r2SCAN meta-GGA run on cubic Au1 Cu1 Pd1 Zn1 in F-43m finished: unscreened plasma energy of free electrons = 8.20 eV, plasmonic quality −ε1/ε2 at 633 nm = 1.1, sunlight absorbed by an opaque piece = 24 %, daylight through a 10 nm film = 42 %, mean interband ε2 from 800 to 2500 nm = 5.6
r2SCAN+U run on Ca4MnO5 in I4/m finished: field gradient Vzz (Ca) = 1.05 ×10²¹ V/m², field gradient's asymmetry (Ca) = 0.80, quadrupole coupling size (Ca) = 1.03 MHz, highest NQR line (Ca) = 0.206 MHz, field gradient Vzz (Mn) = 2.26 ×10²¹ V/m², field gradient's asymmetry (Mn) = 0.00
r2SCAN+rVV10 run on trigonal Bi1 Cs1 Ga1 H1 in P3m1 finished: electron mass (in the ab plane) = 0.015 m_e, electron mass (along c) = 0.54 m_e
r2SCAN meta-GGA run on rhombohedral Fe8 Ge1 Ti3 in R3m finished: mean Bader basin volume (Ti) = 10.7 Å³, mean Bader basin volume (Fe) = 13.5 Å³, mean Bader basin volume (Ge) = 17.7 Å³